MS-PBEl run on CaPbCu₂As₂F₂ (space group Imma, No. 74) finished: near-Fermi-level density of states (DOS, window half-width ≈ 0.4 eV) = 0.369 states/eV per atom
PBEsol+SOC run on lithium hexachloroiridate(IV) (space group R3̄, No. 148) finished: near-Fermi-level density of states (DOS, window half-width ≈ 0.4 eV) = 0.402 states/eV per atom, maximum atom-resolved spin moment = 0.173 μB, largest magnitude of the atomic orbital moment μL = 0.295 μB